Computed values

rev-vdW-DF2//r²SCAN+rVV10 predicts that the reaction CH3(g) + H* → CH4(g) (abstraction by a radical) at a surface Ge atom next to Ge on H-saturated Si(001)-(2×1) surface (2.36 nm² cell) (remark: r2SCAN+rVV10 missed its lab check on barriers) has an activation barrier (from the adsorbed state) of -0.01 eV, a transition-state energy (relative to the separated reactants) of -0.16 eV, a reverse barrier (from the adsorbed products) of 1.60 eV and an overall barrier (largest rise from any state to a later one, desorption included) of 0.13 eV.
r²SCAN+rVV10 predicts that SiMe3Cl adsorbed on bare IrO2(110) (coverage 0.83 per nm², reacted: split into SiC2H6Cl (on Ir and O) and CH3 (on Ir), 1 Si-C bond opened) (remark: this method missed its lab check; the thin slab distorts; other products may be lower) has a reactive adsorption energy from the gas (negative if exothermic) of -4.50 eV.